First-principles data

Calculations on lithium triniobate [P2₁/c] with r2SCAN with the gap of HSE06, with independent particles yield a max. principal optical refractive index extrapolated to zero photon energy of 2.24 and an E0 (Wemple-DiDomenico model) of 7.8 eV.

Calculations on Sr₃Ta₂O₈ (strontium tantalum oxide) [C2/c] with r2SCAN with the gap of HSE06, with independent particles yield a max. principal optical refractive index extrapolated to zero photon energy of 1.89 and an E0 (Wemple-DiDomenico model) of 10.1 eV.

With r2SCAN with the gap of HSE06, with independent particles, we obtain for low-temperature Ru₂Ge₃ a max. principal optical refractive index extrapolated to zero photon energy of 4.73 and an E0 (Wemple-DiDomenico model) of 3.0 eV.

With r2SCAN with the gap of HSE06, with independent particles, we obtain for ZnBeTe2 [I-42d] a max. principal optical refractive index extrapolated to zero photon energy of 2.68 and an E0 (Wemple-DiDomenico model) of 5.5 eV.